First-principles data

* Na2FeS2O6 (C2/m): DFT-r2SCAN magnetic moment per atom 0.00 μB/atom
* iron trichloride, 2D slab: DFT-HSE06 magnetic moment per atom 0.00 μB/atom
* SrFeCO2 (P4/mmm), -1.5% uniaxial strain along [001]: revTPSS magnetic moment per atom 0.34 μB/atom
* cubic monostrontium ruthenate: LAK magnetic moment per atom 0.46 μB/atom; vs measured: SrRuO3 (orthorhombic): saturation moment per atom 0.28 μB (low temperature)
* cerium(III) vanadium(III) oxide (Pm-3m, no. 221): TPSS (remark: doubtful) magnetic moment per atom 0.59 μB/atom
* BiVSe4 (Cm), at 0.5 GPa: r²SCAN+rVV10 magnetic moment per atom 0.11 μB/atom
* FeCoAgPb (F-43m, no. 216), on the lattice of FeCoCuPb: DFT-PBE magnetic moment per atom 1.00 μB/atom
* FePtPdNi (Pmmm, no. 47): DFT-PBE magnetic moment per atom 1.17 μB/atom
* CuSO4 (F-43m), at 1.5 GPa: DFT-r2SCAN magnetic moment per atom 0.17 μB/atom
* CoNiSi (F-43m, no. 216): DFT-r2SCAN magnetic moment per atom 0.66 μB/atom
* Co2PtPd (Pmmm, no. 47), +1.5% biaxial strain in the (001) plane: DFT-PBE magnetic moment per atom 1.11 μB/atom
* VHI (P6_3/mmc, no. 194), at 4 GPa: DFT-PBEsol magnetic moment per atom 1.00 μB/atom
* L12 Fe3Pd: RPBE magnetic moment per atom 2.14 μB/atom
* FeNiB2 (Amm2, no. 38), +2% uniaxial strain along [010]: DFT-r2SCAN magnetic moment per atom 0.36 μB/atom